Task: estimate the HSE06@PBE result for Cd2SSe (space group Cm) (Cm order with 56% unlike pairs).
Answer: calculated energy band gap 1.55 eV

Task: estimate the GGA-PBEsol result for ordered Zr0.25Hf0.75Si (space group Pm, No. 6).
Answer: average volume per atom 16.8 Å^3/atom

Q: What does r2SCAN meta-GGA give for Cu6SeS5 (space group Cm, No. 8)?
A: The calculated energy band gap is 0.00 eV.

Task: estimate the GGA-PBE result for Pb2FeNbO6 (space group P4/mmm).
Answer: near-Fermi-level density of states (DOS, window half-width ≈ 0.2 eV) 0.235 states/eV per atom, electron spin polarization in an energy window around EF -46.87 % and largest on-site spin moment 3.631 μB
Experimentally, PbFe0.5Nb0.5O3 (alloy, rhombohedral perovskite, R3) has an ordered moment of 2.55 μB (polycrystal, for Fe, 4.2 K, neutron diffraction).